Task: estimate the DFT (r2SCAN) result for La2CoNiC (space group P4/mmm).
Answer: total magnetic moment per atom 0.00 μ_B/atom

Task: estimate the r2SCAN+U result for NiAl2O4 (space group Cm).
Answer: total magnetic moment per atom 0.00 μ_B/atom